Task: estimate the r2SCAN-D4//ωB97X-D3(BJ) result for gaseous RuMeF3 (name: trifluoro(methyl)ruthenium) (remark: not checked against measurements; a ground state's spin is unsure; this method's vertical and adiabatic electronic energies are in an impossible order, so at least one is poor).
Answer: ionisation energy (vertical) 9.65 eV

Q: What does PBE0-D3(BJ)//ωB97X-D3(BJ) give for gaseous GeH3(hmds) (name: (bis(trimethylsilyl)amino)germane) (remark: not checked against measurements)?
A: The ionisation energy (vertical) is 8.28 eV and the adiabatic ionisation energy is 7.84 eV.

Q: What does PBE0-D3(BJ)//ωB97X-D3(BJ) give for gaseous ScPhCl2 (name: dichloro(phenyl)scandium) (remark: not checked against measurements; an electronic state is unsure)?
A: The ionisation energy (vertical) is 9.42 eV.

Q: What does B2GP-PLYP-D3(BJ)//ωB97X-D3(BJ) give for gaseous S(OtBu)2 (name: bis(tert-butoxo)sulfur) (remark: not checked against measurements)?
A: The ionisation energy (vertical) is 7.97 eV, the adiabatic ionisation energy is 7.36 eV, the EA_adiab is 0.12 eV and the VDE of the anion is 2.34 eV.

Q: What does ωB97M-V//ωB97X-D3(BJ) give for gaseous Co(vtms)(CO)2(NO) (name: dicarbonyl(nitrosyl)(vinyltrimethylsilane)cobalt) (remark: not checked against measurements; spin-contaminated)?
A: The ionisation energy (vertical) is 7.56 eV, the adiabatic ionisation energy is 6.84 eV, the EA_adiab is 1.07 eV and the VDE of the anion is 1.91 eV.

Task: estimate the PBE0-D3(BJ)//ωB97X-D3(BJ) result for gaseous TeCl(NiPr2) (name: chloro(diisopropylamido)tellurium) (remark: not checked against measurements).
Answer: ionisation energy (vertical) 7.91 eV, electron affinity at the fixed neutral geometry 0.22 eV, EA_adiab 1.49 eV and VDE of the anion 2.88 eV

Task: estimate the ωB97M-V//ωB97X-D3(BJ) result for gaseous Te(NEt2)(OH) (name: (diethylamido)(hydroxo)tellurium) (remark: not checked against measurements).
Answer: ionisation energy (vertical) 8.04 eV, EA_adiab 0.61 eV and VDE of the anion 2.18 eV

Q: What does PBE0-D3(BJ)//ωB97X-D3(BJ) give for gaseous La(vinyl)3 (name: trivinyllanthanum) (remark: not checked against measurements)?
A: The ionisation energy (vertical) is 8.00 eV, the adiabatic IE with rearrangement upon ionization is 4.33 eV, the electron affinity at the fixed neutral geometry is 0.37 eV, the EA_adiab is 0.48 eV and the VDE of the anion is 0.61 eV.